With r2SCAN+U shifted to the HSE06 gap, we obtain for triclinic Cu3MnV4O14 [P1] a RI at 589 nm (vibration direction 46° from b) of 2.17, a refractive index at 589 nm at 15° to the c axis of 2.94 and an index of refraction at 589 nm along a principal axis tilted 41° from a of 3.76. Calculations on monoclinic V(SeO3)2 [P21/c] with r2SCAN+U shifted to the HSE06 gap yield a refractive index n for 589 nm light polarised almost normal to the a–b plane of 2.01, a refractive index along the b axis at 589 nm of 2.03 and an index of refraction at 589 nm along a principal axis tilted 10° from a of 2.19. Calculations on triclinic C16H20N10O4S2Zn [P-1] with r2SCAN+rVV10 shifted to the HSE06 gap yield a refractive index at 589 nm at 52° to the c axis of 1.54, a RI at 589 nm (vibration direction 55° from b) of 1.90 and an index of refraction at 589 nm along a principal axis tilted 32° from a of 2.25. Calculations on monoclinic Rb2AcNpSe4 [P2/m] with r2SCAN+rVV10 shifted to the HSE06 gap yield a n(589 nm, E ⊥ ab) of 2.18, an a-axis refractive index at 589 nm of 2.47 and a refractive index along the b axis at 589 nm of 2.68. Calculations on triclinic Ba3Al4O9 [P-1] with r2SCAN shifted to the HSE06 gap yield a refractive index at 589 nm at 27° to the c axis of 1.71, a RI at 589 nm (vibration direction 39° from b) of 1.71 and an index of refraction at 589 nm along a principal axis tilted 49° from a of 1.72. Calculations on monoclinic Ti2NiPtGe2 [Pm] with r2SCAN shifted to the HSE06 gap yield a refractive index at 589 nm at 20° to the c axis of 5.86, an index of refraction at 589 nm along a principal axis tilted 11° from a of 6.08 and a refractive index along the b axis at 589 nm of 6.06. Calculations on tetragonal Ag2HgSiSe4 [I-42m] with r2SCAN+rVV10 shifted to the HSE06 gap yield an ordinary refractive index at 589 nm of 3.17 and an index of refraction for c-polarized light (589 nm) of 3.04. With r2SCAN+rVV10 shifted to the HSE06 gap, we obtain for triclinic C14H14F3NO3 [P-1] an index of refraction at 589 nm along a principal axis tilted 28° from a of 1.54, a RI at 589 nm (vibration direction 32° from b) of 1.78 and a refractive index at 589 nm at 33° to the c axis of 2.60. With r2SCAN+rVV10 shifted to the HSE06 gap, we obtain for monoclinic FrAlS2 [C2/c] a refractive index along the b axis at 589 nm of 1.96, a refractive index n at 589 nm for polarisation normal to (100) of 1.96 and an index of refraction for c-polarized light (589 nm) of 2.02. With r2SCAN+rVV10 shifted to the HSE06 gap, we obtain for rhombohedral RbAg2YCl6 [R3] an ordinary refractive index at 589 nm of 1.82 and an index of refraction for c-polarized light (589 nm) of 1.83. Calculations on matlockite-type CaIF with r2SCAN+rVV10 shifted to the HSE06 gap yield an ordinary refractive index at 589 nm of 1.99 and an index of refraction for c-polarized light (589 nm) of 1.88. Calculations on Ca2P6O17 [P21] with r2SCAN shifted to the HSE06 gap yield a refractive index along the b axis at 589 nm of 1.51, a refractive index at 589 nm at 10° to the c axis of 1.51 and an index of refraction at 589 nm along a principal axis tilted 11° from a of 1.54. Measurements on Ca2P6O17 (phase not stated) find a refractive index of 1.513 (at 589 nm, greatest principal value). Calculations on YCrSe3 [Pnma] with r2SCAN shifted to the HSE06 gap yield an a-axis refractive index at 589 nm of 3.65, a refractive index along the b axis at 589 nm of 3.61 and an index of refraction for c-polarized light (589 nm) of 3.76. Calculations on monoclinic In(HF2)F2 [C2/c] with r2SCAN+rVV10 shifted to the HSE06 gap yield a refractive index at 589 nm at 51° to the c axis of 1.46, a refractive index along the b axis at 589 nm of 1.47 and an index of refraction at 589 nm along a principal axis tilted 16° from a of 1.52. Calculations on monoclinic Fe2Se3S [Pm] with r2SCAN shifted to the HSE06 gap yield a refractive index along the b axis at 589 nm of 4.82, an index of refraction for c-polarized light (589 nm) of 5.15 and a refractive index n at 589 nm for polarisation normal to (100) of 5.63. With r2SCAN shifted to the HSE06 gap, we obtain for monoclinic Na3LiCe2O6 [C2/m] a n(589 nm, E ⊥ ab) of 1.84, a refractive index along the b axis at 589 nm of 1.97 and an a-axis refractive index at 589 nm of 1.98. Calculations on monoclinic Na2UPu2Se6 [C2/m] with r2SCAN+rVV10 shifted to the HSE06 gap yield a refractive index n for 589 nm light polarised almost normal to the a–b plane of 2.34, an index of refraction at 589 nm along a principal axis tilted 4° from a of 3.40 and a refractive index along the b axis at 589 nm of 3.86. Calculations on Tl3Hg2ZnF9 [P-3m1] with r2SCAN shifted to the HSE06 gap yield an ordinary refractive index at 589 nm of 1.84 and an index of refraction for c-polarized light (589 nm) of 1.85. With r2SCAN+rVV10 shifted to the HSE06 gap, we obtain for rhombohedral NaSr2InBr6 [R3] an ordinary refractive index at 589 nm of 1.87 and an index of refraction for c-polarized light (589 nm) of 1.85. Calculations on monoclinic Na2HgPdF8 [P2/m] with r2SCAN shifted to the HSE06 gap yield a refractive index at 589 nm at 42° to the c axis of 1.59, a refractive index along the b axis at 589 nm of 1.65 and an index of refraction at 589 nm along a principal axis tilted 45° from a of 1.67. Calculations on tetragonal MgGa2Te4 [I-42m] with r2SCAN+rVV10 shifted to the HSE06 gap yield an ordinary refractive index at 589 nm of 3.21 and an index of refraction for c-polarized light (589 nm) of 3.23. Calculations on Sr2SbH [P4/nmm] with r2SCAN+rVV10 shifted to the HSE06 gap yield an ordinary refractive index at 589 nm of 3.27 and an index of refraction for c-polarized light (589 nm) of 3.25. Calculations on monoclinic Na2PuBr2Cl4 [C2/m] with r2SCAN+rVV10 shifted to the HSE06 gap yield a refractive index along the b axis at 589 nm of 1.85, a refractive index at 589 nm at 11° to the c axis of 1.88 and an index of refraction at 589 nm along a principal axis tilted 41° from a of 2.05. With r2SCAN+rVV10 shifted to the HSE06 gap, we obtain for C12H17Cl3N2Pd [P-1] a RI at 589 nm (vibration direction 26° from b) of 1.72, an index of refraction at 589 nm along a principal axis tilted 24° from a of 1.86 and a refractive index at 589 nm at 61° to the c axis of 1.99.